Compound & Space group & Case & Functional & Result \\
\hline
ZrAgAu & P21/m, #11 & - & r²SCAN & EFG Vzz (Au) -5.11 ×10²¹ V/m²; electric field gradient asymmetry η at the gold nucleus 0.75; Au NQCC (absolute value) 67.6 MHz; highest ν_NQR(Au) 36.8 MHz \\
Ba(ClO3)2 & Fdd2 & - & r²SCAN & per-axis rms displacement of Ba atoms from equilibrium at 0 K 0.041 Å; per-axis rms displacement of Cl atoms from equilibrium at 0 K 0.055 Å; per-axis rms displacement of O atoms from equilibrium at 0 K 0.080 Å \\
FeSb2Se4 & C2/m, #12 & - & r²SCAN & mean-field critical temperature 121 K \\
YVO3 & Imma, #74 & - & r²SCAN+SOC & vanadium orbital moment m_orb for S ∥ c -0.030 Bohr magnetons \\
SrYO(BO3) & Pnma & holes & r²SCAN+SOC & maximum power factor per unit relaxation time (PF/τ) at 900 K 19 ×10¹⁰ W/(m K² s) \\
La2AlVO6 & P21/c, #14 & - & r²SCAN+SOC & orbital contribution to the V magnetic moment with spins oriented along [1 0 0.06] -0.035 Bohr magnetons \\
Zr2RuPtSb2 & I-42d & - & r²SCAN & Frohlich constant for electrons 0.487; polaronic binding energy of a conduction electron 14 meV; polaron effective mass m*p (electron) 1.3 mₑ \\
SrCuIrO6 & C2, #5 & 193Ir Mössbauer effect & r²SCAN & QS(Ir) 3.70 mm/s; EFG Vzz (Ir) 23.5 ×10²¹ V/m²; electric field gradient asymmetry η at the iridium nucleus 0.33 \\